{"compound": "bare CoSi2(111), ending in a Si-Co-Si trilayer", "system": "ordered monolayer of the thiol C4H10S (R-SH → RS* + ½ H2, R = butyl), molecular coverage 4.1 nm⁻², 2 per periodic cell", "method": "BEEF-vdW on rev-vdW-DF2 geometries", "remark": "not checked against measurements", "reaction energy per molecule (from the uncoated surface and the gas, negative if favourable) [eV]": -1.22, "work function of the uncoated surface [eV]": 5.37}
{"compound": "amorphous Ga-Zn-O with Ga:Zn = 1:5", "system": "Zn atom (bonded to 4 O at 1.92 to 2.06 Å), no defects, quench #4", "method": "DFT-r2SCAN", "remark": "such values missed their lab check; a learned potential made the glass", "quadrupole coupling C_Q of ⁶⁷Zn [MHz]": -13.4, "field-gradient asymmetry η": 0.34}
{"compound": "amorphous Ti54N36O10", "system": "melt-quenched", "method": "r2SCAN on PBEsol geometries", "remark": "one sample is partly crystalline; a learned potential made the glass", "density of states at the Fermi level [states/(eV atom)]": 0.47}
{"compound": "α-Al₂O₃", "system": "(Cuᵢ–Zn_Al) defect complex, charge +1, spin 1/2, about C1 symmetry, nucleus: Al with 6 O at 1.83 to 1.97 Å and 1 Cu at 2.28 Å, 2.28 Å from the atom with the most spin", "method": "DFT-HSE06", "quadrupole coupling eQVzz/h of ²⁷Al [MHz]": -1.89, "field-gradient asymmetry η": 0.13, "net spin on the atom (in its Voronoi cell) [electrons]": -0.003, "net s spin on the atom (in its PAW sphere) [electrons]": -0.001, "net p spin on the atom (in its PAW sphere) [electrons]": -0.001, "net d spin on the atom (in its PAW sphere) [electrons]": -0.001}